At the r2SCAN on HSE06 geometries level, a zirconium-for-magnesium substitution in magnesium oxide (charge +1, spin 1/2, about D4h symmetry) shows a total net spin on magnesium atoms of 0.05 electrons, a total net spin on oxygen atoms of 0.27 electrons and a total net spin on zirconium atoms of 0.68 electrons.

At the PBEsol on HSE06 geometries level, the phosphorus–magnesium complex (P_{Si}–Mg_{Si}) in beta-silicon nitride (q = +1, S = 1, approximate C1 symmetry) shows a total net spin on magnesium atoms of 0.00 electrons, a total net spin on nitrogen atoms of 2.00 electrons, a total net spin on phosphorus atoms of 0.00 electrons and a total net spin on silicon atoms of 0.00 electrons.